DFT results

Q: What does PET-OMat, quasi-harmonic to first order (on a structure that the potential relaxed and DFT didn't) give for FePaO4 (I41/amd)?
A: The average linear thermal expansion coefficient at 300 K (machine-learning potential) is 3.7 ppm/°C, the mean α_L (ML potential, 300–1000 K) is 4.8 ppm/°C, the Grüneisen γ (300 K, ML potential) is 0.83, the a-axis CTE at 300 K (MLIP) is 2.5 ppm/°C, the linear thermal expansion coefficient along the b axis at 300 K from a machine-learned potential is 2.5 ppm/°C and the linear thermal expansion coefficient α_c at 300 K calculated with a machine learning interatomic potential is 6.3 ppm/°C.